Calculated properties

P-4m2 InAlP<sub>2</sub> with 3.4×10²⁰ Cd atoms/cm³ occupying 3.12% of the In positions (ordered alloy, periodic array of neutral dopants, at the undoped r2SCAN lattice, no spin-orbit coupling) was studied in DFT-r2SCAN (remark: the same calculation in HSE06 missed its lab check), where its optical effective mass along c (undoped host with as many holes in rigid bands) equals 0.715 m_e and its optical effective mass perpendicular to c (undoped host with as many holes in rigid bands) equals 0.541 m_e.